Simulation summary

Q: What does BLYP give for MgCd4ZnSeS5 in Pm?
A: The direction-averaged hole mass m_h (harmonic mean) is 0.408 m_e.

Task: estimate the PBE+D3 result for K2Pb2Si2O7 in P-3, #147 (remark: doubtful).
Answer: direction-averaged hole mass m_h (harmonic mean) 1.879 m_e

Task: estimate the PBE+D3(BJ) result for Cd2Mg5Hg3S8TeSe in Pm.
Answer: direction-averaged hole mass m_h (harmonic mean) 0.325 m_e

Q: What does DFT-PBE give for BaPbHfZrO6 in Pmmm, #47 (remark: doubtful)?
A: The direction-averaged hole mass m_h (harmonic mean) is 0.568 m_e.

Task: estimate the DFT-PBE result for LaYTaNbO8 in C2, #5.
Answer: direction-averaged hole mass m_h (harmonic mean) 1.817 m_e

Task: estimate the RPBE result for AlIn3P2As2 in P1, #1.
Answer: direction-averaged hole mass m_h (harmonic mean) 0.165 m_e

Q: What does DFT-PBE give for SnGeSi4O12 in C2 (remark: doubtful)?
A: The direction-averaged hole mass m_h (harmonic mean) is 3.178 m_e.

Q: What does rev-vdW-DF2 give for Sn3Ge5S4Se4 in Pm, #6 (remark: doubtful: differences from other cells or methods may come from unequal k-meshes, smearings or other settings)?
A: The direction-averaged hole mass m_h (harmonic mean) is 0.344 m_e.

Q: What does DFT-PBEsol give for In2GaAlO6 in R3, #146 (remark: doubtful)?
A: The direction-averaged hole mass m_h (harmonic mean) is 1.610 m_e.

Q: What does DFT-PBE give for AlInGa2O6 in Cm, #8?
A: The direction-averaged hole mass m_h (harmonic mean) is 5.827 m_e.

Q: What does DFT-PBE give for Zr2GeSi3N8 in Pm, #6 (remark: doubtful)?
A: The direction-averaged hole mass m_h (harmonic mean) is 1.556 m_e.

Q: What does DFT-PBEsol give for Li4TaBiNb2O12 in R3, #146?
A: The direction-averaged hole mass m_h (harmonic mean) is 2.461 m_e, the arithmetic mean of the Voigt and Reuss shear moduli is 77.73 GPa, the isotropic Young's modulus in the Voigt–Reuss–Hill (VRH) scheme is 191.3 GPa, the elastic stiffness constant C11 is 208.9 GPa, the elastic stiffness constant C12 is 55.61 GPa and the elastic stiffness constant C13 is 74.95 GPa.

Q: What does DFT (r2SCAN) give for MgCdS2 in P4/mmm, #123?
A: The direction-averaged hole mass m_h (harmonic mean) is 0.403 m_e, the highest Γ-point phonon frequency of the simulation cell is 282.8 cm^-1 and the alloy formation enthalpy from the Fm-3m parent compounds CdS and MgS is 31.95 meV/atom.

Task: estimate the DFT-PBEsol result for Sn4SeSO6 in R3m, #160 (remark: doubtful).
Answer: direction-averaged hole mass m_h (harmonic mean) 1.506 m_e

Q: What does GLLB-SC give for a sheet of CdI2-type MgI2 in P-3m1 (2 layers)?
A: The direction-averaged hole mass m_h (harmonic mean) is 0.710 m_e.

Task: estimate the DFT-PBE result for Sc3In2N5 in Immm.
Answer: direction-averaged hole mass m_h (harmonic mean) 0.446 m_e